MgZn6Ga8 (R-3) / DFT-r2SCAN / width of hyperbolic range: 0.00 eV / mean interband ε2 from 800 to 2500 nm: 92
PdTeS (C2/m) / DFT-r2SCAN / width of hyperbolic range: 0.68 eV / mean interband ε2 from 800 to 2500 nm: 17
Ag6SeF5 (C2/m) / DFT-r2SCAN / width of hyperbolic range: 0.36 eV / mean interband ε2 from 800 to 2500 nm: 2.6
NiPd2Ge4 (R-3m) / DFT-r2SCAN / width of hyperbolic range: 0.00 eV / mean interband ε2 from 800 to 2500 nm: 37
FeZn2 (Cmcm) / DFT-r2SCAN / width of hyperbolic range: 0.00 eV / mean interband ε2 from 800 to 2500 nm: 31
CaNiCuGa2 (I-4m2) / DFT-r2SCAN / width of hyperbolic range: 0.00 eV / mean interband ε2 from 800 to 2500 nm: 27
Y2Cu6Al (P-3m1) / DFT-r2SCAN / width of hyperbolic range: 0.00 eV / mean interband ε2 from 800 to 2500 nm: 54
Ca4Pd3Ag (Pmm2) / DFT-r2SCAN / width of hyperbolic range: 0.00 eV / mean interband ε2 from 800 to 2500 nm: 25
Sc6Ir5Zn (Immm) / DFT-r2SCAN / width of hyperbolic range: 0.00 eV / mean interband ε2 from 800 to 2500 nm: 57
Mg14CuZn (P-6m2) / DFT-r2SCAN / width of hyperbolic range: 0.00 eV / mean interband ε2 from 800 to 2500 nm: 77
Ca2Pd4CuAs3 (P-4m2) / DFT-r2SCAN / width of hyperbolic range: 0.00 eV / mean interband ε2 from 800 to 2500 nm: 26
SrScAg2 (P4/mmm) / DFT-r2SCAN / width of hyperbolic range: 0.00 eV / mean interband ε2 from 800 to 2500 nm: 22
CaSc4Pd5 (P4/mmm) / DFT-r2SCAN / width of hyperbolic range: 0.00 eV / mean interband ε2 from 800 to 2500 nm: 28
Nb3RhC (Cmcm) / DFT-r2SCAN / width of hyperbolic range: 0.00 eV / mean interband ε2 from 800 to 2500 nm: 50
HfZnAl4 (Cmmm) / DFT-r2SCAN / width of hyperbolic range: 0.00 eV / mean interband ε2 from 800 to 2500 nm: 45
Sr2Pd4AgSn3 (P-4m2) / DFT-r2SCAN / width of hyperbolic range: 0.00 eV / mean interband ε2 from 800 to 2500 nm: 32
SrCaPt8B2 (P6/mmm) / DFT-r2SCAN / width of hyperbolic range: 0.00 eV / mean interband ε2 from 800 to 2500 nm: 36
Sc4HfN5 (Immm) / DFT-r2SCAN / width of hyperbolic range: 0.00 eV / mean interband ε2 from 800 to 2500 nm: 0.95
Sc2Ag2Zn15 (R-3m) / DFT-r2SCAN / width of hyperbolic range: 0.00 eV / mean interband ε2 from 800 to 2500 nm: 46
BaPd2Zn (Pmmn) / DFT-r2SCAN / width of hyperbolic range: 0.30 eV / mean interband ε2 from 800 to 2500 nm: 23
SrNiP (P63/mmc) / DFT-r2SCAN / width of hyperbolic range: 0.89 eV / mean interband ε2 from 800 to 2500 nm: 15
Sc4As3Te (P63/mmc) / DFT-r2SCAN / width of hyperbolic range: 0.17 eV / mean interband ε2 from 800 to 2500 nm: 17
Mg6Pd2Au (P-3m1) / DFT-r2SCAN / width of hyperbolic range: 0.00 eV / mean interband ε2 from 800 to 2500 nm: 30
Sr2Zn3In4Ga (P-4m2) / DFT-r2SCAN / width of hyperbolic range: 0.00 eV / mean interband ε2 from 800 to 2500 nm: 21